{"formula": "TaZnB4", "sg": "Pmmm", "xc": "GGA-PBEsol", "remark": "doubtful: it includes the strain energy of another functional's geometry", "formation energy [eV/atom]": -0.18}
{"formula": "CdPt3", "sg": "Pm-3m", "xc": "GGA-PBEsol", "formation energy [eV/atom]": -0.17}
{"formula": "CoNi3Si4", "sg": "Pm", "xc": "GGA-PBE", "remark": "doubtful: it includes the strain energy of another functional's geometry", "formation energy [eV/atom]": -0.51}
{"formula": "YNbSe4", "sg": "P-6m2", "xc": "TPSS", "remark": "doubtful: it includes the strain energy of another functional's geometry", "formation energy [eV/atom]": -0.94}
{"formula": "cubic perovskite BaBiO3", "xc": "RPBE", "formation energy [eV/atom]": -1.74}
{"formula": "YCuSe2", "sg": "P21/c", "xc": "BLYP", "remark": "doubtful: it includes the strain energy of another functional's geometry", "formation energy [eV/atom]": -1.18}
{"formula": "Zr3GeO8", "sg": "Amm2", "xc": "r2SCAN meta-GGA", "remark": "doubtful: it includes the strain energy of another functional's geometry", "formation energy [eV/atom]": -3.16}
{"formula": "CoNiGeSi", "sg": "Pm", "xc": "GGA-PBE", "formation energy [eV/atom]": -0.38}
{"formula": "Ta2MoLi", "sg": "Fm-3m", "xc": "r2SCAN meta-GGA", "formation energy [eV/atom]": 0.22}
{"formula": "Cu4In3Sn", "sg": "Pmm2", "xc": "r2SCAN meta-GGA", "remark": "doubtful: it includes the strain energy of another functional's geometry", "formation energy [eV/atom]": 0.04}
{"formula": "Co3PdNi3", "sg": "R3", "xc": "GGA-PBEsol", "formation energy [eV/atom]": 0.04}
{"formula": "Pb2HfTiO6", "sg": "P4/mmm", "xc": "r2SCAN+rVV10", "formation energy [eV/atom]": -2.67}
{"formula": "In2NP", "sg": "P3m1", "xc": "GGA-PBEsol", "formation energy [eV/atom]": 0.03}
{"formula": "InGa2P3", "sg": "P3m1", "xc": "PET-OMat-S+D3(BJ) (machine-learned potential)", "formation energy [eV/atom]": -0.30}
{"formula": "PtNi3GeSi3", "sg": "Pm", "xc": "GGA-PBE", "remark": "doubtful: it includes the strain energy of another functional's geometry", "formation energy [eV/atom]": -0.45}
{"formula": "HfAgSn", "sg": "P-62m", "xc": "optB86b-vdW", "remark": "doubtful: it includes the strain energy of another functional's geometry", "formation energy [eV/atom]": -0.11}